Calculated properties

Crystal; Space group; System; Functional; Remark; Equilibrium activation energy Q for diffusion via V vacancies in the V-rich limit, measured from its lowest-energy site [eV]; Activation energy for V-vacancy-mediated diffusion at equilibrium under N-rich conditions, referenced to the most stable site [eV]
vanadium(III) nitride; P-6m2, #187; Pt impurity, chemical-potential range limited by precipitation of the pure elements or by vacancies forming spontaneously, without other compounds as competing phases; optB86b-vdW on r²SCAN geometries; "the same calculation in r2SCAN missed its lab check; this route is in doubt"; 6.82; 4.08